## germanium (100)-(2×1) whose dimers each carry one SH and one hydrogen, with all SH on one side of the row, recoil ejection of H from the surface, kick along the outward normal to the H atom, which has 1 H-Ge bond to the surface and lies 0.89 Å below the highest atom, 1.28 nm² cell at 0 K, one trajectory after a recoil of 3.314 eV
r2SCAN molecular dynamics results
largest force drawing H back toward the surface: 2.69 eV/Å
upward shift of the hydrogen atom where the force is largest: 0.53 Å
polar ejection angle θ as the H clears the surface: 28 °
in-plane kinetic energy of H on leaving the surface: 0.05 eV
slab kinetic energy as the H atom clears the surface: 0.03 eV
largest displacement of any substrate atom when the hydrogen atom breaks free of the surface: 0.04 Å